[HSE06] 4H-SiC in P6_3mc, substitutional Be impurity at the C site, 4H polytype, charge +3, spin 1/2, on the quasi-cubic site of C, about C1 symmetry, nucleus: Si with 3 C at 1.84 to 1.93 Å and 1 Be at 2.37 Å, 3.15 Å from the atom with the most spin: spin density integrated over the atom's Voronoi cell = 0.088 electrons, integrated s spin density inside the atomic PAW sphere = 0.005 electrons, p contribution to the site's PAW-sphere spin magnetisation = 0.018 electrons, atomic d spin population ρd (PAW sphere) = 0.007 electrons
[r2SCAN on HSE06 geometries] monoclinic HfO2, complex formed by a substitutional Y impurity at the Hf site and Li in an interstitial position, charge -1, spin 1/2, about C1 symmetry, nucleus: Hf with 7 O at 2.04 to 2.26 Å, 3.64 Å from the atom with the most spin (remark: this charge is never the stable one): spin density integrated over the atom's Voronoi cell = 0.009 electrons